Q: What does transition-state theory on r²SCAN+rVV10 give for the reaction HfCp2Me2 → Hf(C5H5)2Me* + Me* (HfCp2Me2 = bis(cyclopentadienyl)dimethylhafnium) at a full inhibitor layer of (dimethylamino)trimethylsilane (bound by SiMe3(NMe2) → SiC5H14N* + ½ H2; 2.0 per nm²) on pristine W(110) (1.48 nm² cell, gas at 10 Pa) (remark: not checked against measurements; a product has no bond to the surface, and might desorb; the inhibitors move aside, over an unknown barrier; with estimated vibrations)?
A: The log10 of the reverse rate constant in s⁻¹ (250 °C) is -0.9.

Task: estimate the transition-state theory on r²SCAN+rVV10 result for the reaction Ru(chd)(CO)3 → Ru(chd)(CO)2* + CO* (Ru(chd)(CO)3 = tricarbonyl(1,3-cyclohexadiene)ruthenium) at a full inhibitor layer of trimethoxy(propyl)silane (bound by Si(nPr)(OMe)3 → SiC6H15O3* + ½ H2; 1.9 per nm²), less one molecule per cell, on bare Ru(0001) (1.57 nm² cell, gas at 10 Pa) (remark: not checked against measurements; an unconfirmed saddle; with estimated vibrations).
Answer: log10 of the reverse rate constant in s⁻¹ (250 °C) 8.5 and log10 of the reaction probability per collision (250 °C) 0.0

Task: estimate the transition-state theory on rev-vdW-DF2//r²SCAN+rVV10 result for the reaction Mo(PhEt)2 → C16H19Mo* + H* (by C-H scission, on the surface's metal atoms; Mo(PhEt)2 = bis(ethylbenzene)molybdenum) on clean TiN (100) facet (1.16 nm² cell, gas at 10 Pa) (remark: this method missed its lab check on sticking probabilities; a structure isn't fully relaxed; crowded by its periodic images).
Answer: log10 of the reverse rate constant in s⁻¹ (250 °C) 11.6 and log10 of the reaction probability per collision (250 °C) -6.9